First-principles data

interstitial Ru in amorphous TiSi2O6, mean over cells' lowest sites | HSE06 on r2SCAN geometries (remark: not checked against measurements; a learned potential made the glass; an electronic state is unsure; charge or spin leaves the guest in some cells) | (+/0) defect level above the top of the valence band: 3.71 eV
initially bare Ir(100), after adsorbing 10.2 O per nm², removal of one surface atom as IrO3(g), 1.18 nm² cell | rev-vdW-DF2//r2SCAN+rVV10 (remark: not checked against measurements; a rebuilt layer, which a real surface needn't reach; an upper bound) | energy cost of removal at the easiest site found, with any ligands abstracted from the surface: 4.32 eV
the reaction Ru(acac)2(CO)2* → Ru(acac)(CO)2* + acac* on Ru(0001) precovered with 5.0 CH3 per nm², 1.59 nm² cell, acac: acetylacetonate | harmonic transition-state theory on optB88-vdW//rev-vdW-DF2 (remark: the same calculation in rev-vdW-DF2 missed its lab check on clean surfaces' barriers; any barrier to entering the layer is left out; may be too fast, as any rise to the separated fragments isn't counted) | log10 of the reactive sticking coefficient at 300 °C, neglecting site blocking by the layer: -3.9
clean c-TaN(100) with a distorted structure, Si atom (bonded to 3 H and N, and to N of the surface) of intact adsorbed trisilylamine, coverage 0.65 per nm² | r2SCAN on r2SCAN+rVV10 geometries (remark: the thin slab distorts; the surface is metastable, as it has a lower form; at best metastable, as a reacted form is lower; a bond of the surface opens) | Bader atomic charge q(Si) in the electronic ground state: 2.81 e | Q_Bader of Si (final state, incl. core-hole charge): 2.14 e | change in adsorbate Bader electron population from the ground state to the core-hole state (overestimates electron transfer): 0.76
CH3NC(CH2)NCH2 adsorbed on the Al/Cu-terminated (001) surface of η2-CuAl, indexed with b < c < a | rev-vdW-DF2 | shortest C–Al bond length between adsorbate and surface: 2.05 Å | shortest N–Al bond length between adsorbate and surface: 1.86 Å | shortest C–Cu bond length between adsorbate and surface: 2.16 Å | largest C-N bond length inside the adsorbate: 1.47 Å | adsorbate C–C bond length: 1.44 Å
IrO2 (P4_2/mnm, tetragonal), interstitial P diffusion, in the fastest direction, along [001], under 1 bar of P2, as if the solution stayed dilute and no compound formed | r2SCAN+rVV10 + harmonic transition-state theory on rescaled r2SCAN geometries and vibrations (remark: not checked against measurements; one saddle of the network is mostly a move of host atoms, with an assumed prefactor; reaching this path from the most stable site may cost more) | log10 P (permeability in atoms/m/s, T = 100 °C): -22.8 | log10 P (permeability in atoms/m/s, T = 400 °C): -5.0 | log10 P (permeability in atoms/m/s, T = 800 °C): 3.4
(101) surface of α-cristobalite SiO2 with 4.9 Q³ silanols per nm², reaction O-SiH2(SiH3)* + NH3 → O-SiH2(NH2)* + SiH4 (co-reactant's ligand exchange; following O-H* + Si3H8 → O-SiH2(SiH3)* + SiH4; the grafted Si is bonded to one O of the surface), 1.63 nm² cell | transition-state theory on rev-vdW-DF2//r2SCAN+rVV10 (remark: r2SCAN+rVV10 missed its lab check on barriers; a higher saddle may lie on the way) | log10(r/s⁻¹) per free site from the gas at 1 Torr and 100 °C: -10.6 | log10(r/s⁻¹) per free site from the gas at 1 Torr and 200 °C: -7.9 | log10(r/s⁻¹) per free site from the gas at 1 Torr and 300 °C: -6.2 | log10(r/s⁻¹) per free site from the gas at 1 Torr and 400 °C: -5.0 | log10 surface reaction rate constant (s⁻¹, from the adsorbed state, 100 °C): -9.8 | log10 surface reaction rate constant (s⁻¹, from the adsorbed state, 200 °C): -5.3
InP, Si substituting for In adjacent to the P vacancy, charge +1, spin 1/2, about Cs symmetry, nucleus: In with 3 P at 2.59 to 2.67 Å and 1 In at 3.22 Å, 4.13 Å from the atom with the most spin, mean of 2 alike | HSE06 (remark: the isotropic part lacks core polarization) | principal ¹¹⁵In hyperfine coupling constant of smallest magnitude: 218 MHz | intermediate-magnitude principal value of the ¹¹⁵In hyperfine tensor: 224 MHz | largest-magnitude principal value of the ¹¹⁵In hyperfine tensor: 243 MHz
rutile SnO2 (P4_2/mnm, tetragonal), interstitial N diffusion, path: the lowest for long-range travel along one line, charge +1 | HSE06 (remark: a change of spin could lower the barrier; not checked against measurements) | migration energy barrier: 1.69 eV
gas-phase ion-pair formation e⁻ + Co(CO)(NO)(PMe3) → Co(CO)(NO)⁻ + PMe3⁺ + e⁻ | PBE0-D3(BJ)//ωB97X-D3(BJ) (remark: not checked against measurements) | reaction threshold energy from thermochemistry at 0 K: 7.72 eV
otherwise Cl-covered Si(001)-2×1, reaction I* + H* → HI(g) (recombinative desorption) at the two atoms of one dimer (Ge-I and Ge-H), 2.36 nm² cell | transition-state theory on HSE06-D3(BJ)//r2SCAN+rVV10 with a ωB97M-V cluster correction (remark: r2SCAN+rVV10 missed its lab check on barriers; the products lie above the transition state) | log10 of the barrier-crossing rate constant (k in s⁻¹) at 400 °C: -0.2 | log10 of the barrier-crossing rate constant (k in s⁻¹) at 600 °C: 2.9 | log10 of the barrier-crossing rate constant (k in s⁻¹) at 800 °C: 4.9 | log10 of the barrier-crossing rate constant (k in s⁻¹) at 1000 °C: 6.3
β-Ga2O3 (C2/m, monoclinic), Ti substituting for Ga adjacent to the O vacancy, on the Ga site with 6 O neighbours at a mean 2.00 Å and the O site with 4 Ga neighbours at a mean 2.01 Å, net spin 0 μB at charge +3 and 1 μB at charge +2 | HSE06 (remark: one charge is never the lowest (negative U); the pair isn't bound at some charges) | generalised configuration coordinate offset ΔQ between the +3 and +2 charge states: 1.66 amu^½ Å | maximum atomic displacement between charge states +3 and +2: 0.13 Å
hydroxylated h-La2O3(0001) with 10.0 OH nm⁻², N atom (in C6H18N3Ta; bonded to 2 C and Ta; N-C 1.44 Å, N-Ta 2.08 Å; one of 2 alike) of the adsorbed product of the step O-H* + O-Ta(NMe2)4* → (O)2Ta(NMe2)3* + HNMe2 (earlier: Ta(NMe2)5 binds at O-H and loses NMe2 as HNMe2), coverage 0.83 per nm² | r2SCAN on r2SCAN+rVV10 geometries (remark: one of several forms of this termination; the surface is metastable, as it has a lower form; the product may have lower forms; a little less sure, as it converged slowly) | Q_Bader of N (final state, incl. core-hole charge): -1.19 e | change in adsorbate Bader electron population from the ground state to the core-hole state (overestimates electron transfer): 0.23
tetragonal (P4mm) BaTiO3(001) sandwiched between short-circuited Pt(001) electrodes, 25 cation planes thick, ending in BaO, fcc Pt strained to fit the film, abrupt single-domain model | RPBE on r2SCAN+rVV10 geometries (remark: not checked against measurements) | out-of-plane internal field E_int in the film (positive if parallel to the polarization): 0.9 MV/cm
gas-phase dissociative electron attachment e⁻ + LaCl2(OEt) → LaCl(OEt) + Cl⁻ | CCSD(T)//ωB97X-D3(BJ) (remark: not checked against measurements) | reaction threshold energy from thermochemistry at 0 K: 1.74 eV
gas-phase proton-transfer reaction TiFI3 + HF → TiF2I2 + HI | ωB97M-V//ωB97X-D3(BJ) | Eckart-barrier tunneling enhancement factor at the highest saddle point at 100 °C: 1.5 | Eckart-barrier tunneling enhancement factor at the highest saddle point at 200 °C: 1.3 | Eckart-barrier tunneling enhancement factor at the highest saddle point at 300 °C: 1.2 | Eckart-barrier tunneling enhancement factor at the highest saddle point at 400 °C: 1.1
clean RuAl(110) surface, ordered monolayer of the thiol C7H8S (R-SH → RS* + ½ H2, R = benzyl), 3.19 molecules per nm², 2 per cell | r2SCAN+rVV10 on rev-vdW-DF2 geometries (remark: not checked against measurements; r2SCAN+rVV10's magnetism here may be an artefact) | Φ_bare: 4.82 eV
BaTiO3–CaTiO3 perovskite superlattice with (110) orientation, 1 and 1 cation planes in turn, stress-free | r2SCAN+rVV10 (remark: not checked against measurements; functionals give different forms of the perovskite cell) | energy of formation from the perovskites, 0.5 BaTiO3 + 0.5 CaTiO3: 185.9 meV per formula unit
Zn adatom on Cu(111), unreacted with the surface | r2SCAN+rVV10 (remark: this method missed its lab check) | binding energy relative to the free atom (positive = bound): 1.52 eV
MoO2Br2 on the (110) surface of molybdenum precovered with 23.2 boron atoms per nm², 1.12 nm² cell | optB88-vdW//rev-vdW-DF2 (remark: the same calculation in rev-vdW-DF2 missed its lab check on clean surfaces; a ligand has nearly left the adsorbed molecule; it may split as it lands) | change in adsorbate binding energy from the clean surface (positive = weakened, negative = strengthened): 3.36 eV
the aqueous cleavage of the Ti-O bond of Ti(OH)3-OTi(OH)3 (a cluster model of TiO2) by water, 1 further explicit water, in pure water, hydrolysis | ωB97M-V/SMD//B3LYP-D4 (remark: this method missed its lab check; includes the metal's uptake of water; the metal may hold too few waters; forms with a further bridge, which can be much lower, were left out) | ΔG(separated reactants → reactant complex) at 25 °C: 11.0 kJ mol⁻¹ | activation free energy ΔG‡ for breaking the Ti-O bond at 25 °C (referenced to infinitely separated reactants): 43.7 kJ mol⁻¹ | free energy of the product complex with respect to the isolated reactants at 25 °C: 38.0 kJ mol⁻¹
GeH4 adsorbed on amorphous HfO2 with 6.7 F per nm², coverage 0.84 per nm², intact | RPBE-D3//r2SCAN+rVV10 (remark: not checked against measurements; one small patch, and a learned potential made the glass; the surface is metastable, as it has a lower form) | E_ad (negative values indicate attraction to the surface): -0.47 eV
the reaction AlH3(N(CH3)3)* → AlH2(N(CH3)3)* + H* on Al-terminated Al3Ti(110) precovered with 3.6 N(CH3)2 per nm², 1.4 nm² cell | RPBE//rev-vdW-DF2 (remark: the layer rearranges into a higher form than its reference, and a lower one may exist; it binds differently on the clean surface) | difference in gas-referenced transition-state energy between the covered and clean surfaces (covered − clean): 1.65 eV
amorphous oxide of In and Zn in the atomic ratio 5:1, In atom (bonded to 5 O at 2.08 to 2.19 Å), defect-free, quenched sample 5 | r2SCAN (remark: such values missed their lab check, which had only other elements; a learned potential made the glass) | QCC C_Q for In-115: 174 MHz | asymmetry parameter η of the electric field gradient tensor: 0.72
Si vacancy near the Al2O3/Si(001) interface, 4.6 Å into the Si from interface 1, the upper (001) face of Si against Al2O3, at a site bonded to 4 Si | HISS (remark: one site in one model; shallow levels aren't counted; the defect moves or rebonds away from this site; a nearby site is lower; a lower state of another sort isn't counted; includes a wider rearrangement of the stack) | stable charge state at the Si VBM: 1 e | q at E_F = E_CBM of Si: -2 e
decomposition of Co(CO)4* to Co(CO)3* + CO* on CH3CH(CH2)CH3-covered Al/Co-terminated CoAl(110) at 2.2 CH3CH(CH2)CH3/nm², 0.91 nm² cell | RPBE//rev-vdW-DF2 | transition-state energy referenced to the vapor-phase reactant: -2.03 eV
zinc-blende AlP, interstitial Ag atom | HSE06 | shortest Ag–P bond length, q = +1: 2.45 Å
zircon-type ZrSiO4, N substituting for O adjacent to P substituting for Si, in its lowest form at each charge | r2SCAN (remark: not checked against measurements) | lowest principal elastic dipole moment at charge 0 (positive sign: defect expands the lattice): -3.8 eV | intermediate principal elastic dipole component, charge 0 (sign convention: positive = expansive): 0.4 eV | P_1 in the 0 charge state (elastic dipole principal values ordered P_1 ≥ P_2 ≥ P_3, positive for dilatation of the crystal): 0.6 eV
non-crystalline In–Ga–Zn oxide with [In]:[Ga]:[Zn] = 2:1:3, In atom (bonded to 6 O; 2.65 Å from the defect) at interstitial H (charge -1; as H on metal; nearest metals Zn at 1.7 Å, Ga at 1.8 Å, In at 2.6 Å, Ga at 3.0 Å and Zn at 3.0 Å) | r2SCAN (remark: such values missed their lab check, which had only other elements; a learned potential made the glass; usually not the lowest form at this charge) | QCC C_Q for In-115: -219 MHz | asymmetry parameter η of the electric field gradient tensor: 0.22
H-passivated Ge(001)-(2×1), reaction GeH3(g) + H* → GeH4(g) (abstraction by a radical) at a surface Sn atom next to Ge, 2.56 nm² cell | r2SCAN+rVV10 (remark: not checked against measurements) | energy of the separated products relative to the separated reactants: -0.92 eV | energy of the adsorbed products relative to the separated reactants, before desorption: -1.07 eV | product desorption energy: 0.16 eV
α-Al2O3 (R-3c), Li on Al's site, net spin 1 μB at charge +1 and 0 μB at charge 0 | DD-r2SCAN + one-dimensional multiphonon theory with HSE06 coupling (remark: from an extrapolated curve; such values missed their lab check badly, and real capture can be far faster) | hole-capture cross section of the 0 charge state at room temperature, direct multiphonon process: 2.3e-15 cm²
WOF4(g) + 2 Al(CH3)3(g) = W(s) + 2 Al(CH3)F2(g) + CO(g) + 3 CH4(g) | optB88-vdW//rev-vdW-DF2 (remark: this method missed its lab check, putting depositions too far uphill) | ΔE_elec of reaction: -3.19 eV | reaction free energy ΔG(T = 200 °C, p_i = 1 bar for each gas): -4.86 eV | reaction free energy ΔG(T = 300 °C, p_i = 1 bar for each gas): -5.20 eV | reaction free energy ΔG(T = 400 °C, p_i = 1 bar for each gas): -5.53 eV